Crystal & Space group & Case & Functional & Shortest Pb–N bond length, q = +1 [Å] & Magnitude of the Pb displacement from its lattice site for defect charge +1 [Å] & Shortest Pb–N bond length, q = 0 [Å] & Magnitude of the Pb displacement from its lattice site for defect charge 0 [Å] & Shortest Pb–N bond length, q = -1 [Å] & Magnitude of the Pb displacement from its lattice site for defect charge -1 [Å] \\
\hline
monoclinic ordered Sc0.125Al0.875N & Cm & Pb_Sc, an ordered alloy & HSE06 hybrid DFT & 2.08 & 0.04 & 2.19 & 0.12 & 2.23 & 0.20 \\
Si2CN4 & Aea2 & Pb on C's site & DD-RSH-CAM & 2.14 & 1.79 & 2.11 & 1.56 & 2.07 & 0.89 \\